Computed values

[DFT-PBEsol] Hf6NbSn2 (space group P31m), neutral point defect Vac_Hf (11-fold site), cell size N_atoms = 27: density of states within about 0.4 eV of the Fermi level = 0.863 states/eV per atom
[DFT-r2SCAN] Ta2Te3, I substituting for Te (site 1 of 3) in a sheet, 1 in 18: density of states within about 0.4 eV of the Fermi level = 0.302 states/eV per atom
[DFT-HSE06] Zr3AlN (space group Cmcm), Ti substituting for Zr (14-fold site), 1 in 18: density of states within about 0.4 eV of the Fermi level = 0.432 states/eV per atom
[r2SCAN+rVV10] MnNi2Zn (space group P4/mmm), neutral point defect Vac_Mn, cell size N_atoms = 32: density of states within about 0.4 eV of the Fermi level = 0.386 states/eV per atom, spin polarisation near the Fermi level = -2.31 %, net spin moment of the cell = 34.05 μB, largest spin moment on one atom = 3.805 μB